Ba5SSe4(100) slab (Immm, #71), film 6.9 angstroms in thickness / PBEsol+D3(BJ) / electron affinity χ 2.54 eV
K3Cu3As2 (R-3m, #166), V_K× center (18-fold site), 32-atom supercell, referenced to the pure elements / DFT-HSE06 (remark: doubtful: it includes the strain energy of another functional's geometry) / E_form 2.04 eV
SrAg2GaS4(100) slab (I-42m, #121), film 16.8 angstroms in thickness / DFT-r2SCAN / average nearest-neighbor distance 2.422 Å / height difference between the highest and lowest nuclei in the film 16.26 Å / minimum distance between any two atoms 2.256 Å
Zn2ZrGe2 (Cmcm, #63) / DFT-r2SCAN / theoretical bandgap 0.00 eV
Mg3In2SnO8 (Cm, #8), V_O× center (site 5 of 8), 28-atom simulation cell / AM05 / theoretical largest energy gap near the Fermi level 0.551 eV / theoretical electronic gap between occupied and empty levels 0.551 eV
Ta2NbSi2 (P4/mbm, #127) / DFT-r2SCAN / volumetric mass density 10.79 g cm⁻³ / average nearest-neighbor distance 2.534 Å / length of lattice vector a 6.699 Å / cell parameter along the c axis 3.506 Å / average distance between Nb and its 4 nearest neighbours 2.636 Å / average distance between Ta and its 4 nearest neighbours 2.634 Å
Ra4TeSH4 (Cmmm, #65) / vdW-DF2 / E_f -1.08 eV atom⁻¹
HfTeHI (R3m, #160), nanosheet, 1 layer thick / TASK (remark: doubtful) / ionization potential 4.30 eV